Calculated properties

crystal & symmetry & system & functional & remark & result \\
\hline
HfAl & Cmcm & interstitial C next to a vacancy of Al, in a hole beside the vacant site & PBEsol + defect scattering theory & not checked against measurements & Tr(Δρ_0)/(3c) (c → 0) 32.6 μΩ cm per at.% \\
HfSi & Pnma & interstitial O next to a vacancy of Hf & RPBE + defect scattering theory & not checked against measurements; only the initial slope, as a whole at.% may add far less; spin-orbit coupling would change it & Tr(Δρ_0)/(3c) (c → 0) 115 μΩ cm per at.% \\
CaAl2 & Fd-3m & defect pair of an Al vacancy and N in an interstitial position (V_Al–N_i), in a hole beside the vacant site & RPBE + defect scattering theory & not checked against measurements; another form may be the real one; another form has nearly the same energy & Δρ_0/c in the dilute limit 25.7 μΩ cm per at.% \\
CoSi2 (cobalt disilicide) & Fm-3m & In on Si's site near Si on Co's site & r2SCAN + defect scattering theory & not checked against measurements & Δρ_0/c in the dilute limit 8.31 μΩ cm per at.% \\
Al3Pd2 & P-3m1 & rearranged defect that replaces one Al with C & LAK + defect scattering theory & not checked against measurements; less reliable, as a host atom has left its site & Tr(Δρ_0)/(3c) (c → 0) 41.8 μΩ cm per at.% \\
Al (aluminium) & Fm-3m & defect pair of a lattice vacancy and O in an interstitial position (V_Al–O_i) & PBEsol + defect scattering theory & - & Δρ_0/c in the dilute limit 4.00 μΩ cm per at.% \\
Zr4Al3 & P6/mmm & interstitial N next to a vacancy of Al & r2SCAN + defect scattering theory & not checked against measurements & Tr(Δρ_0)/(3c) (c → 0) 44.4 μΩ cm per at.%; a-axis residual resistivity per atomic percent in the dilute limit 60.0 μΩ cm per at.%; dilute-limit defect resistivity per at.% for current along c 13.2 μΩ cm per at.% \\
RuAl & Pm-3m & added Al atom, having taken the site of one Ru, which it pushed off & LAK + defect scattering theory & not checked against measurements; may not be converged with the cell's size; less reliable, as a host atom has left its site; may depend on the cell's size & Δρ_0/c in the dilute limit 22.1 μΩ cm per at.% \\
ReAl6 & Cmcm & defect pair of an Al vacancy and N in an interstitial position (V_Al–N_i), vacancy on the 8f Al site, in a hole beside the vacant site & PBEsol + defect scattering theory & not checked against measurements; only the initial slope, as a whole at.% may add far less; only metastable, as the same atoms are lower as a pair & Tr(Δρ_0)/(3c) (c → 0) 91.6 μΩ cm per at.% \\